the Boltzmann equation for a metal (on r2SCAN's electron-phonon coupling, with PBEsol's spin-orbit correction) predicts that NiAs-type ScTe (No. 194) has a mean free path of electrons at 300 K in r2SCAN, with any correction for spin-orbit coupling of 4.8 nm, a phonon-limited resistivity at 300 K of 43.59 μΩ cm, a resistivity at 300 K of a square wire 8 nm wide in r2SCAN, with any correction for spin-orbit coupling of 38.3 μΩ cm, a Drude lifetime of the electrons at 300 K in r2SCAN, with any correction for spin-orbit coupling of 11.5 fs, a ratio of the highest to the lowest resistivity by direction in r2SCAN, with any correction for spin-orbit coupling of 2.16 and a phonon-limited resistivity at 300 K along the best direction in r2SCAN, with any correction for spin-orbit coupling of 27.99 μΩ cm.

phonons alone in r2SCAN, at 300 K gives sigma-Nb$_2$Al a mean free path of electrons at 300 K in r2SCAN, with any correction for spin-orbit coupling of 2.2 nm and a phonon-limited resistivity at 300 K of 122.99 μΩ cm. Experiment gives it a resistivity of 135 μΩ cm (293 K).

phonons alone in r2SCAN, at 300 K predicts that Sc$_3$AlN$_2$ (No. 194) has a mean free path of electrons at 300 K in r2SCAN, with any correction for spin-orbit coupling of 6.3 nm and a phonon-limited resistivity at 300 K in r2SCAN, with any correction for spin-orbit coupling of 30.07 μΩ cm.

the Boltzmann equation for a metal (on r2SCAN's electron-phonon coupling, with PBEsol's spin-orbit correction) predicts that TaMo (No. 65) has a mean free path of electrons at 300 K in r2SCAN, with any correction for spin-orbit coupling of 10.4 nm, a phonon-limited resistivity at 300 K in r2SCAN, with any correction for spin-orbit coupling of 7.29 μΩ cm, a resistivity at 300 K of a square wire 8 nm wide in r2SCAN, with any correction for spin-orbit coupling of 13.1 μΩ cm, a Drude lifetime of the electrons at 300 K of 11.2 fs, a ratio of the highest to the lowest resistivity by direction in r2SCAN, with any correction for spin-orbit coupling of 1.14 and a phonon-limited resistivity at 300 K along the best direction in r2SCAN, with any correction for spin-orbit coupling of 6.78 μΩ cm.

the Boltzmann equation for a metal (on r2SCAN's electron-phonon coupling, with PBEsol's spin-orbit correction) gives Hf4N5 (I4/m) a mean free path of electrons at 300 K in r2SCAN, with any correction for spin-orbit coupling of 4.5 nm, a phonon-limited resistivity at 300 K of 59.64 μΩ cm, a resistivity at 300 K of a square wire 8 nm wide in r2SCAN, with any correction for spin-orbit coupling of 68.9 μΩ cm, a Drude lifetime of the electrons at 300 K in r2SCAN, with any correction for spin-orbit coupling of 6.0 fs, a ratio of the highest to the lowest resistivity by direction in r2SCAN, with any correction for spin-orbit coupling of 1.42 and a phonon-limited resistivity at 300 K along the best direction in r2SCAN, with any correction for spin-orbit coupling of 47.78 μΩ cm.

the Boltzmann equation for a metal (on r2SCAN's electron-phonon coupling, with PBEsol's spin-orbit correction) gives RbAgSn (I4/mmm) a mean free path of electrons at 300 K in r2SCAN, with any correction for spin-orbit coupling of 13.2 nm, a phonon-limited resistivity at 300 K in r2SCAN, with any correction for spin-orbit coupling of 31.51 μΩ cm, a resistivity at 300 K of a square wire 8 nm wide in r2SCAN, with any correction for spin-orbit coupling of 24.9 μΩ cm, a Drude lifetime of the electrons at 300 K of 15.1 fs, a ratio of the highest to the lowest resistivity by direction in r2SCAN, with any correction for spin-orbit coupling of 122.59 and a phonon-limited resistivity at 300 K along the best direction in r2SCAN, with any correction for spin-orbit coupling of 21.09 μΩ cm.

phonons alone in r2SCAN, at 300 K predicts that Ti$_2$VC$_3$ (No. 71) has a mean free path of electrons at 300 K in r2SCAN, with any correction for spin-orbit coupling of 4.6 nm and a phonon-limited resistivity at 300 K of 27.41 μΩ cm.

phonons alone in r2SCAN, at 300 K predicts that Er$_5$GeS$_5$ (No. 12) has a mean free path of electrons at 300 K in r2SCAN, with any correction for spin-orbit coupling of 13.1 nm and a phonon-limited resistivity at 300 K in r2SCAN, with any correction for spin-orbit coupling of 27.86 μΩ cm.

phonons alone in r2SCAN, at 300 K predicts that ScCuCd$_2$ (No. 139) has a mean free path of electrons at 300 K in r2SCAN, with any correction for spin-orbit coupling of 5.0 nm and a phonon-limited resistivity at 300 K of 25.18 μΩ cm.

the Boltzmann equation for a metal (on r2SCAN's electron-phonon coupling, with PBEsol's spin-orbit correction) gives Ta$_4$C$_3$ (No. 160) a mean free path of electrons at 300 K in r2SCAN, with any correction for spin-orbit coupling of 8.1 nm, a phonon-limited resistivity at 300 K in r2SCAN, with any correction for spin-orbit coupling of 64.16 μΩ cm, a resistivity at 300 K of a square wire 8 nm wide in r2SCAN, with any correction for spin-orbit coupling of 104.4 μΩ cm, a Drude lifetime of the electrons at 300 K in r2SCAN, with any correction for spin-orbit coupling of 22.6 fs, a ratio of the highest to the lowest resistivity by direction of 1.43 and a phonon-limited resistivity at 300 K along the best direction of 57.68 μΩ cm.

the Boltzmann equation for a metal (on r2SCAN's electron-phonon coupling, with PBEsol's spin-orbit correction) predicts that HfTa$_3$Ga$_2$ (No. 42) has a mean free path of electrons at 300 K in r2SCAN, with any correction for spin-orbit coupling of 4.3 nm, a phonon-limited resistivity at 300 K of 43.24 μΩ cm, a resistivity at 300 K of a square wire 8 nm wide in r2SCAN, with any correction for spin-orbit coupling of 32.5 μΩ cm, a Drude lifetime of the electrons at 300 K in r2SCAN, with any correction for spin-orbit coupling of 8.9 fs, a ratio of the highest to the lowest resistivity by direction in r2SCAN, with any correction for spin-orbit coupling of 2.47 and a phonon-limited resistivity at 300 K along the best direction in r2SCAN, with any correction for spin-orbit coupling of 26.11 μΩ cm.

phonons alone in r2SCAN, at 300 K predicts that RhSi (Pnma) has a mean free path of electrons at 300 K in r2SCAN, with any correction for spin-orbit coupling of 6.3 nm and a phonon-limited resistivity at 300 K in r2SCAN, with any correction for spin-orbit coupling of 50.50 μΩ cm.

the Boltzmann equation for a metal (on r2SCAN's electron-phonon coupling, with PBEsol's spin-orbit correction) gives CaIrSn$_2$ (No. 63) a mean free path of electrons at 300 K in r2SCAN, with any correction for spin-orbit coupling of 8.4 nm, a phonon-limited resistivity at 300 K in r2SCAN, with any correction for spin-orbit coupling of 27.26 μΩ cm, a resistivity at 300 K of a square wire 8 nm wide in r2SCAN, with any correction for spin-orbit coupling of 32.6 μΩ cm, a Drude lifetime of the electrons at 300 K of 12.9 fs, a ratio of the highest to the lowest resistivity by direction in r2SCAN, with any correction for spin-orbit coupling of 2.29 and a phonon-limited resistivity at 300 K along the best direction in r2SCAN, with any correction for spin-orbit coupling of 18.54 μΩ cm.

phonons alone in r2SCAN, at 300 K predicts that L12 LaPd$_3$ has a mean free path of electrons at 300 K in r2SCAN, with any correction for spin-orbit coupling of 24.8 nm and a phonon-limited resistivity at 300 K in r2SCAN, with any correction for spin-orbit coupling of 7.88 μΩ cm.

the Boltzmann equation for a metal (on r2SCAN's electron-phonon coupling, with PBEsol's spin-orbit correction) gives HfTa$_2$N (No. 129) a mean free path of electrons at 300 K in r2SCAN, with any correction for spin-orbit coupling of 3.5 nm, a phonon-limited resistivity at 300 K in r2SCAN, with any correction for spin-orbit coupling of 37.66 μΩ cm, a resistivity at 300 K of a square wire 8 nm wide in r2SCAN, with any correction for spin-orbit coupling of 43.8 μΩ cm, a Drude lifetime of the electrons at 300 K in r2SCAN, with any correction for spin-orbit coupling of 6.7 fs, a ratio of the highest to the lowest resistivity by direction in r2SCAN, with any correction for spin-orbit coupling of 1.83 and a phonon-limited resistivity at 300 K along the best direction in r2SCAN, with any correction for spin-orbit coupling of 31.98 μΩ cm.

phonons alone in r2SCAN, at 300 K predicts that LaIn3 (Pm-3m) has a mean free path of electrons at 300 K in r2SCAN, with any correction for spin-orbit coupling of 7.4 nm and a phonon-limited resistivity at 300 K in r2SCAN, with any correction for spin-orbit coupling of 18.19 μΩ cm.